When Zn interstitial migration in hexagonal Zr (P63/mmc) is calculated with PBEsol on r2SCAN geometries (remark: not checked against measurements; a lower path may be missing), the dissolution energy of Zn at the rate-limiting saddle point (reference: bulk zinc) is 1.88 eV.